r2SCAN predicts that a (010) film of Y2ScRh3 (about 14 Å thick ({110} on the underlying cubic axes), with Ir for the outermost Rh) has a work function of 3.44 eV.
mBEEF gives a (100) slab of SrAg2GaS4 (approximately 10 Å thick, indexed in the unit cell of the ordered structure) a work function of 6.32 eV.
LDA predicts that the (11-20) surface of V3Mo2 (R-3m) (8.5 Å film) has a work function of 4.44 eV.
HSEsol predicts that the (10-11) TaNiSi surface (R-3m) (13.2 Å thick layer) has a work function of 4.85 eV.
r2SCAN+SOC predicts that the (100) TiRhPtZn surface (I-4m2) (4.0 Å thick layer) has a work function of 4.70 eV.
r2SCAN predicts that the (11-20) PdNi7 surface (R-3m) (3.8 Å thick layer) has a work function of 4.41 eV.
HSE12 gives the (001) TaGe surface (P2_13) (5.1 Å thick layer) a work function of 4.02 eV.
PBEsol gives the (11-20) LaCrAs2 surface (R-3m) (6.0 Å thick layer) a work function of 3.53 eV.
r2SCAN gives the (001) Nb2Al3 surface (C2/m) (14.3 Å thick layer) a work function of 3.34 eV.
SOGGA gives a sheet of GeSbTe3 (P21/m) (1 layer) a work function of 4.77 eV.
LDA gives the (110) Zr4Zn3Al surface (P4/mmm) (4.3 Å thick layer) a work function of 3.82 eV.
LDA predicts that the (100) BaZn2AsSb surface (P4/nmm) (4.8 Å thick layer) has a work function of 4.07 eV.
r2SCAN gives the (010) TaNiGe surface (Pnma) (3.7 Å thick layer) a work function of 4.53 eV.
LDA gives the (110) Ti2CoGa surface (P4/mmm) (5.9 Å thick layer) a work function of 4.27 eV.
HSE06 predicts that the (101) BaMg surface (P4/mmm) (12.1 Å thick layer) has a work function of 2.46 eV.
HSE06 gives the (101) Ti5RhSb2 surface (I4/mcm) (9.2 Å thick layer) a work function of 3.75 eV.
PBEsol gives the (110) HfNbIn surface (I4mm) (22.6 Å thick layer) a work function of 4.49 eV.
LDA gives the (001) BaPdZn2 surface (Cmcm) (3.8 Å thick layer) a work function of 3.74 eV.
LDA gives the (110) surface of TaWGe2Si2 (P4/mmm) (11.6 Å film) a work function of 4.61 eV.
HSE06 predicts that the (101) surface of ZrCr2Al4 (I4/mmm) (3.9 Å film) has a work function of 4.46 eV.
r2SCAN+rVV10 gives the (001) Fe4Pt2Pd3 surface (C2/m) (15.3 Å thick layer) a work function of 4.34 eV.
PBEsol gives the (101) V2Ir3Zn surface (P4/mmm) (10.7 Å thick layer) a work function of 4.45 eV.
LDA gives the (010) Mg2PtAg3O6 surface (C2/m) (13.8 Å thick layer) a work function of 5.13 eV.
HSE06 gives the (010) Ba2Au2Sn surface (Immm) (12.8 Å thick layer) a work function of 3.11 eV.